| crystal | symmetry | method | result |
|---|---|---|---|
| Ba2ZnSbTe5 | Cmc2_1 | r2SCAN+rVV10 | elastic modulus c44 12.6 GPa; elastic modulus c55 10.7 GPa; elastic modulus c66 19.6 GPa |
| La2NiZn | P2_1/m | r2SCAN | elastic modulus c44 9.8 GPa; elastic modulus c55 7.9 GPa; elastic modulus c66 16.7 GPa; elastic modulus c15 0.2 GPa; elastic modulus c25 -1.3 GPa; elastic modulus c35 -7.2 GPa |
| La2Pd4AgGe3 | P-4m2 | r2SCAN | E_form -0.78 eV atom⁻¹ |
| SrYZn2 | P4/mmm | r2SCAN | density of states at the Fermi energy 0.56 per eV per atom |